Calculations on a (001)-oriented surface of Nb$_2$TaGe$_6$ [#21] (slab thickness = 20.2 Å) with DFT (LDA) (remark: doubtful: it includes the strain energy of another functional's geometry) yield an E$_{surf}$ of 2.1 J/m^2.